{"compound": "RhAl", "space_group": "Pm-3m", "system": "randomly placed Ti atoms on Al sites, 2.8 per 100 lattice sites, or 6% of the Al sites", "method": "PBEsol", "typical nearest-neighbour Ti–Ti separation [Å]": 4.38, "typical dNN(Ti→Al) [Å]": 2.97, "typical dNN(Ti→Rh) [Å]": 2.58, "typical nearest-neighbour Al–Al separation [Å]": 2.97, "typical dNN(Al→Rh) [Å]": 2.57, "typical nearest-neighbour Rh–Rh separation [Å]": 2.97}